At the DD-r2SCAN level, the C_O–Mg_Hf pair in hafnium oxide [#29] (minimum-energy configuration at every charge state) (remark: not checked against measurements) shows a defect relaxation volume in charge state +1 at EF = E_VBM of 1.3 Å3 and a relaxation volume at charge +1, Fermi level at the bottom of the conduction band of 3.1 Å3.
At the r²SCAN level, a Niᵢ center in 4H-silicon carbide [#186] (minimum-energy configuration at every charge state) (remark: not checked against measurements) shows a defect relaxation volume for q = 0 of 8.5 Å3, a rate of change of formation energy with (001) in-plane biaxial tensile strain at charge 0 of -220 meV/% and a strain derivative of the defect formation energy under uniaxial tension along [100], charge state 0 of -88 meV/%.
According to r²SCAN, the B_Si–In_Si pair in diamond cubic silicon (minimum-energy configuration at every charge state) (remark: the pair may not be bound) has a defect relaxation volume in charge state -2 at EF = E_VBM of -5.9 Å3, a relaxation volume at charge -2, Fermi level at the bottom of the conduction band of -0.3 Å3, a gradient of formation energy against tensile biaxial strain, (001) plane, charge -2, p-type limit (EF at VBM) of 45 meV/%, a dE_f/dε for uniaxial stress ∥ [110] (ε > 0 in tension, q = -2, EF = E_VBM, min. over orientations) of 15 meV/% and a max ∂E_form/∂ε for [110] uniaxial stress, tension positive, maximum taken over orientations, charge state q = -2, εF = VBM of 28 meV/%.